First-principles data

Q: What does transition-state theory on rev-vdW-DF2//r2SCAN+rVV10 give for MoO2Cl2 adsorbed on Cl-covered Cu(100) (θ = 0.5 ML, fourfold hollow, c(2×2)) (1.01 nm² slab cell, gas phase at 10 Pa) (remark: not checked against measurements)?
A: The log10 of the equilibrium fractional coverage by the intact molecule, ignoring reactions (250 °C) is -9.9.

Q: What does transition-state theory on ωB97M-V//r2SCAN+rVV10 give for bis(cyclopentadienyl)ruthenium adsorbed on α-cristobalite SiO$_2$(101) slab terminated with NH$_2$ at 4.9 groups/nm² (1.63 nm² slab cell, gas phase at 10 Pa) (remark: not checked against measurements; the slab has a lower form; the surface is metastable, as it has a lower form)?
A: The log10 of the equilibrium fractional coverage by the intact molecule, ignoring reactions (250 °C) is -5.1.

Task: estimate the transition-state theory on optB88-vdW//r2SCAN+rVV10 result for (cyclopentadienyl)tris(dimethylamido)hafnium adsorbed on a full inhibitor layer of butanethiol (bound by BuSH → C4H9S* + ½ H2; 6.1 per nm²), less one molecule per cell, on bare W(110) (1.48 nm² cell, gas at 10 Pa) (remark: not checked against measurements; the reference layer relaxed to a lower form; with estimated vibrations).
Answer: log10 of the equilibrium fractional coverage by the intact molecule, ignoring reactions (250 °C) -8.1

Q: What does transition-state theory on ωB97M-V//r2SCAN+rVV10 give for tetrakis(dimethylamido)hafnium adsorbed on a full inhibitor layer of p-toluidine (bound by toluidine + OH* → C7H8N* + H2O; 4.2 per nm²) on amorphous HfO$_2$ surface bearing 6.7 OH groups per nm² (1.19 nm² slab cell, gas phase at 10 Pa) (remark: not checked against measurements; one patch of a glass that a learned potential made; with estimated vibrations)?
A: The log10 of the equilibrium fractional coverage by the intact molecule, ignoring reactions (250 °C) is -8.7.

Task: estimate the transition-state theory on r2SCAN+rVV10 result for Mo(CO)6 adsorbed on a full inhibitor layer of HCOOH (bound by HCOOH → CHO2* + ½ H2; 5.6 per nm²) on bare (100) face of TiN (1.78 nm² slab cell, gas phase at 10 Pa) (remark: not checked against measurements; its electronic state is in doubt; with estimated vibrations).
Answer: log10 of the equilibrium fractional coverage by the intact molecule, ignoring reactions (250 °C) -9.9

Q: What does transition-state theory on optB88-vdW//r2SCAN+rVV10 give for Si(NCO)4 adsorbed on a full inhibitor layer of aniline (bound by aniline → C6H6N* + ½ H2; 2.6 per nm²) on clean Mo(110) surface (1.54 nm² slab cell, gas phase at 10 Pa) (remark: not checked against measurements; with estimated vibrations)?
A: The log10 of the equilibrium fractional coverage by the intact molecule, ignoring reactions (250 °C) is -6.4.

Q: What does transition-state theory on r2SCAN+rVV10 give for tetrakis(dimethylamido)hafnium adsorbed on a full inhibitor layer of 1-octanethiol (bound by OctSH → C8H17S* + ½ H2; 5.7 per nm²), less one molecule per cell, on bare Ru(0001) (1.57 nm² cell, gas at 10 Pa) (remark: not checked against measurements; the reference layer relaxed to a lower form; with estimated vibrations)?
A: The log10 of the equilibrium fractional coverage by the intact molecule, ignoring reactions (250 °C) is -10.1.